## Ge(100)-(2×1), with one H on each dimer atom, recoil ejection of H from the surface, kick along the outward normal to the H atom, which has 1 H-Ge bond to the surface and is outermost, 1.28 nm² cell at 0 K
r2SCAN molecular dynamics results
remark: this method missed its lab check on differences between elements' cohesive energies; from the kinematics of one elastic head-on hit from behind, so not a sputtering threshold
minimum He projectile energy E_min for the threshold recoil: 5.01 eV
minimum Ne projectile energy E_min for the threshold recoil: 17.8 eV
minimum Ar projectile energy E_min for the threshold recoil: 33.6 eV
minimum Kr projectile energy E_min for the threshold recoil: 68.6 eV
minimum Xe projectile energy E_min for the threshold recoil: 107 eV
lowest primary electron energy able to impart the threshold recoil: 1.48 keV

## hexagonal SiC (4H, P6₃mc) containing 3.8×10²⁰ Sb atoms/cm³ in place of 0.781% of the C atoms, periodic supercell, dopant charge state q = 0, h site next to 4 Si, undoped r2SCAN cell parameters, site point group 3m, SOC not included
LAK on r2SCAN geometries results
remark: not checked against measurements; another form is close in energy, and other methods may prefer it; its carriers are neither clearly free nor bound
ΔE of the lowest split CBM level (doped minus undoped): -0.325 eV
spectral weight of the lowest level of the split conduction band edge: 20 %
conduction band edge shift ΔEc on doping (second-lowest split level): -0.047 eV
spectral weight of the second-lowest sublevel of the split CBM: 8 %
dopant-induced energy shift of the third-lowest level arising from conduction-band-edge splitting: -0.003 eV
weight of the third-lowest level split from the CBM: 66 %

## AlSb [F-43m], interstitial Pt
r2SCAN+rVV10 with HSE06 band edges results
remark: a lower state may be missing; spin-orbit coupling matters here, and is left out; less sure for a partly filled d or f shell; a charge may not be stable
(0/-2) defect level above the top of the valence band: 1.47 eV
(0/-2) defect level below the bottom of the conduction band: 0.29 eV

## amorphous In-Ga-Zn oxide (In:Ga:Zn = 1:3:6), O atom (bonded to 2 In and 2 Zn; 2.61 Å from the defect) at an O vacancy holding one H (charge +1; as H on metal; the missing O was bonded to 3 In and 1 Zn; nearest metals In at 2.2 Å, In at 2.5 Å, Zn at 2.5 Å, In at 2.5 Å and In at 3.0 Å)
r²SCAN results
remark: not checked against measurements; a learned potential made the glass; without the cell's charged background, about 0.2 eV higher per unit of positive charge; with the core hole its sign may differ
initial-state O 1s core-level shift (CLS) from the mean O binding energy in the defect-free film: 0.39 eV
initial-state chemical shift of the O 1s XPS binding energy from the same atom's defect-free value: -0.05 eV

## hydroxylated wurtzite ZnO(0001), with 5.6 bridging OH per nm², ordered monolayer of the silanetriol C10H7F17O3Si (O-H* + R-Si(OH)3 → O-Si(OH)2R* + H2O, R = 1H,1H,2H,2H-perfluorodecyl), 2.77 molecules/nm², 1 per cell
optB88-vdW on rev-vdW-DF2 geometries results
remark: not checked against measurements; the polar slab has an unscreened field; the silanes aren't cross-linked; protons moved, so the layer isn't quite the equation's product; includes a rearrangement of the surface
ΔE_rxn per molecule (vs uncoated surface + gas, negative if favourable): -3.05 eV

## monoclinic hafnium dioxide [P2₁/c, #14], Se on the O site (Se_O), defect charge +3, S = 1/2, O position (3 × Hf, d_avg = 2.08 Å), ~C1 point symmetry
PBEsol on HSE06 geometries results
remark: this charge is never the stable one
net unpaired spin on all hafnium atoms combined: 0.07 electrons
net unpaired spin on all oxygen atoms combined: 0.51 electrons
net unpaired spin on all selenium atoms combined: 0.42 electrons

## β-gallia [C2/m, #12], Au on the Ga site (Au_Ga), defect charge -1, S = 1/2, Ga position (6 × O, d_avg = 2.00 Å), ~C1 point symmetry
HSE results
net unpaired spin on all gold atoms combined: 0.58 electrons
net unpaired spin on all gallium atoms combined: 0.01 electrons
net unpaired spin on all oxygen atoms combined: 0.41 electrons

## zirconium disilicide [Cmcm, #63], Ir on the Si site (Ir_Si), lowest-energy inequivalent site, rich limits bounded by the elemental phases or spontaneous vacancy formation, competing compounds not considered
r²SCAN results
remark: not checked against measurements
solution energy of Ir under Zr-rich conditions, relative to bulk Ir: -1.07 eV
solution energy of Ir under Si-rich conditions, relative to bulk Ir: -0.27 eV